Computed values

formula	symmetry	system	method	result
intermetallic ZrCuIn$_{2}$	P4/mmm	-	MACE-MPA-0 (machine-learned potential)	volume 19.8 Å³ per atom
Al$_{3}$InSb$_{2}$As$_{2}$	Cm	under biaxial strain of +1.6% in the (010) plane, other dimensions fixed	r²SCANh	calculated band gap 0.61 eV